Computed values

Pt3Ni2Al [Cmmm]
functional: EAM (force field)
softest optical mode frequency at q = 0 (negative if unstable): 73.11 cm-1

RhCo3 [P4/mmm]
functional: N12
softest optical mode frequency at q = 0 (negative if unstable): 151.8 cm-1

Mn5Si [P-62m]
functional: PET-OMat-S (machine-learned potential)
softest optical mode frequency at q = 0 (negative if unstable): 134.8 cm-1

FeCuO3 [R-3]
functional: GGA-PBEsol
remark: not the ground state
softest optical mode frequency at q = 0 (negative if unstable): 135.2 cm-1

La3GeS2 [P-3m1]
functional: GGA-PBEsol
softest optical mode frequency at q = 0 (negative if unstable): 82.01 cm-1

Sr2Ga3 [Fdd2]
functional: PET-OMat-S (machine-learned potential)
softest optical mode frequency at q = 0 (negative if unstable): 40.43 cm-1

Au7In6Sb2 [P-3m1]
functional: PET-OMAD-S (machine-learned potential)
softest optical mode frequency at q = 0 (negative if unstable): 17.29 cm-1

CsRbTe3 [Cmc21]
functional: GGA-PBEsol
softest optical mode frequency at q = 0 (negative if unstable): 34.84 cm-1

Cu8Al [I4/mmm]
functional: PET-OMat-S (machine-learned potential)
softest optical mode frequency at q = 0 (negative if unstable): 139.9 cm-1

V5MnRu6 [Cmmm]
functional: PET-OMat-S (machine-learned potential)
remark: not the ground state
softest optical mode frequency at q = 0 (negative if unstable): 75.85 cm-1

CaLa2Pt2PdSn3 [Amm2]
functional: GGA-PBEsol
softest optical mode frequency at q = 0 (negative if unstable): 73.11 cm-1

PoSbBr [P3m1]
functional: rVV10
softest optical mode frequency at q = 0 (negative if unstable): 65.16 cm-1

MgB2F8 [C2/m]
functional: rVV10
softest optical mode frequency at q = 0 (negative if unstable): 37.50 cm-1

Pd5Au4Bi [P4/mmm]
functional: GGA-PBEsol
softest optical mode frequency at q = 0 (negative if unstable): 45.99 cm-1

Mg2CuInS4 [I-42m]
functional: PET-OMat-S (machine-learned potential)
softest optical mode frequency at q = 0 (negative if unstable): 79.52 cm-1

HfVS2Se2 [C2/m]
functional: rVV10
softest optical mode frequency at q = 0 (negative if unstable): 51.05 cm-1